First-principles data

intermetallic CoNi4Cu3 (space group P3m1, no. 156) was studied in DFT (PBEsol), where its E_form equals 0.04 eV atom⁻¹.

intermetallic NbAu (space group P4/mmm, no. 123) was studied in DFT (PBEsol), where its E_form equals -0.16 eV atom⁻¹.

Within DFT (r2SCAN), intermetallic Zr5Ni3 (space group P-4m2, no. 115) is found to have an E_form of -0.08 eV atom⁻¹.

Within TM, AlIn5As3Sb3 (space group Amm2, no. 38) (remark: doubtful: it includes the strain energy of another functional's geometry) is found to have an E_form of -0.01 eV atom⁻¹.

Pd3CuAu4 (space group Cmmm) was studied in OFR2 (remark: doubtful: it includes the strain energy of another functional's geometry), where its E_form equals -0.09 eV atom⁻¹.

Within hybrid DFT (HSE06), MnPt6Ni5 (space group P2/m) (remark: doubtful: it includes the strain energy of another functional's geometry) is found to have an E_form of -0.40 eV atom⁻¹.

ordered HfSb0.25As0.5P0.25 (space group P-6m2, no. 187) was studied in MACE-MPA-0 (machine-learned potential), where its E_form equals -0.91 eV atom⁻¹.

Within PET-OMat-S (machine-learned potential), Au3Cu3Ga (space group P63/m) is found to have an E_form of -0.08 eV atom⁻¹.